{"compound": "amorphous mixed oxide of indium, gallium and zinc in the atomic proportions 5:1:6", "system": "Zn atom (bonded to 4 O; to 5 O without the defect; 3.71 Å from the defect) at an O vacancy (charge +2; the missing O was bonded to 4 Zn; nearest metals Zn at 2.0 Å, Zn at 2.1 Å, Zn at 2.1 Å, Zn at 2.3 Å and Ga at 3.3 Å)", "method": "HSE06 on r2SCAN geometries", "remark": "such values missed their lab check; a learned potential made the glass; the sign means little, as η is near 1", "⁶⁷Zn NQCC (C_Q) [MHz]": 16.1}